1. tetragonal NaAg2SbS4 (space group I-42m), at a pressure of 2 GPa: GGA-PBE theoretical band-gap energy 0.7 eV
2. trigonal HfWS2Se2 (space group P3m1), at a pressure of 2 GPa: PBE+D3(BJ) theoretical band-gap energy 0.0 eV